First-principles data

Ta4N3 [I4/mmm], K on Ta's site, vacancy-ordered rock-salt structure, the lowest of the inequivalent sites; optB86b-vdW on r²SCAN geometries (remark: not checked against measurements); dissolution energy of K with elemental bulk K and Ta as reference states: 3.47 eV
CoSi2 [Fm-3m], Bi on Si's site, rich limits set by the pure elements or spontaneous vacancies, ignoring other compounds; RPBE on r²SCAN geometries (remark: not checked against measurements); defect formation energy of dissolved Bi, Co-rich chemical potentials, bulk Bi reference: 2.62 eV; defect formation energy of dissolved Bi, Si-rich chemical potentials, bulk Bi reference: 3.24 eV
an extra In atom in hydrogenated amorphous silicon carbonitride (SiCN:H) with 21% H, charge +2, Fermi level at mid-gap, mean over cells' lowest sites; HSE06 on r²SCAN geometries (remark: not checked against measurements; the glass is a bond-switching model; the guest binds to a flaw of the glass in some cells; the glass settled further in some cells; charge or spin leaves the guest in some cells); incorporation energy relative to an isolated In atom: 0.93 eV
tetragonal WSi2 [I4/mmm, No. 139], Pd incorporated on the Si sublattice; RPBE on r²SCAN geometries (remark: not checked against measurements; may not be converged with the cell's size); dissolution energy of Pd with elemental bulk Pd and Si as reference states: 1.63 eV